Simulation summary

According to r2SCAN+rVV10, the reaction Ga(SCH3)2* + F* → Ga vacancy + GaF(SCH3)2(g) at a top Ga atom (originally bonded to 5 F) on fivefold site of GaF3(01-12) (2.01 nm² surface cell) (remark: not checked against measurements; a state may be metastable) has an etch product desorption energy of 4.64 eV. According to r2SCAN+rVV10, the reaction ZrH4* → Zr vacancy + ZrH4(g) at a top Zr atom (originally bonded to 6 F; already out on the surface, 6.4 Å from its lattice site) on fluorinated m-ZrO2(-111) with 18.0 F/nm² (rebuilt surface structure, A_cell = 1.33 nm²) (remark: not checked against measurements; includes a rearrangement of the surface; the surface has many rebuilt forms, and lower ones may exist; the surface is metastable, as it has a lower form) has an etch product desorption energy of 4.32 eV. At the rev-vdW-DF2//r2SCAN+rVV10 level, the reaction Sn(CH3COO)3* + F* → Sn vacancy + SnF(CH3COO)3(g) at a top Sn atom (originally bonded to 6 F) on SnF4 surface with (001) orientation (1.65 nm² surface cell) (remark: not checked against measurements) shows an etch product desorption energy of 2.95 eV. According to RPBE//r2SCAN+rVV10, the reaction CuCl* → Cu vacancy + CuCl(g) at a top Cu atom (originally bonded to 3 Br) on CuBr surface with (110) orientation (1.78 nm² surface cell) (remark: not checked against measurements; the whole slab distorted, so it may not be the real surface) has an etch product desorption energy of 1.58 eV. According to HSE06-D3(BJ)//r2SCAN+rVV10, the reaction Mg(C2H5)2* → Mg vacancy + Mg(C2H5)2(g) at a top Mg atom (originally bonded to 5 F) on MgF2 surface with (110) orientation (1.58 nm² surface cell) (remark: not checked against measurements) has an etch product desorption energy of 3.13 eV. At the r2SCAN+rVV10 level, the reaction In(acnac)* + 2 F* → In vacancy + InF2(acnac)(g) (acnac = 4-iminopent-2-en-2-olate) at a top In atom (originally bonded to 6 F) on InF3 surface with (01-12) orientation (1.17 nm² surface cell) (remark: not checked against measurements) shows an etch product desorption energy of 4.58 eV. At the ωB97M-V//r2SCAN+rVV10 level, the reaction ZnBr* + F* → ZnFBr(g) at the added Zn atom (originally bonded to 5 F) on ZnF2 (110) with one ZnF2 unit added (1.65 nm² surface cell) (remark: not checked against measurements) shows an etch product desorption energy of 2.12 eV. According to HSE06-D3(BJ)//r2SCAN+rVV10, the reaction Zr(OCH3)2* + 2 F* → ZrF2(OCH3)2(g) at the added Zr atom (originally bonded to 6 F) on β-ZrF4(100) decorated with a single ZrF4 unit (1.54 nm² surface cell) (remark: not checked against measurements) has an etch product desorption energy of 2.27 eV. At the RPBE//r2SCAN+rVV10 level, the reaction Cd(CO)* + 2 F* → Cd vacancy + CdF2(CO)(g) at a top Cd atom (originally bonded to 7 F) on CdF2 surface with (111) orientation (1.50 nm² surface cell) (remark: not checked against measurements) shows an etch product desorption energy of 2.34 eV. At the rev-vdW-DF2//r2SCAN+rVV10 level, the reaction Ag(HCOO)* → Ag vacancy + Ag(HCOO)(g) at a top Ag atom (originally bonded to 4 Cl) on AgCl surface with (100) orientation (1.81 nm² surface cell) (remark: not checked against measurements; the whole slab distorted, so it may not be the real surface) shows an etch product desorption energy of 2.23 eV. According to RPBE//r2SCAN+rVV10, the reaction Al(PEt3)* + 3 F* → Al vacancy + AlF3(PEt3)(g) at a top Al atom (originally bonded to 5 F) on surface site with coordination number 5 on α-AlF3(01-12) (1.92 nm² surface cell) (remark: not checked against measurements) has an etch product desorption energy of 2.42 eV. According to HSE06-D3(BJ)//r2SCAN+rVV10, the reaction CaI2* → Ca vacancy + CaI2(g) at a top Ca atom (originally bonded to 7 F) on CaF2 surface with (111) orientation (1.52 nm² surface cell) (remark: not checked against measurements; a state may be metastable) has an etch product desorption energy of 6.37 eV.